Simulation summary

ScGe2SbSe5 (P3m1, No. 156) by r2SCAN meta-GGA → calculated minimum direct band gap 0.785 eV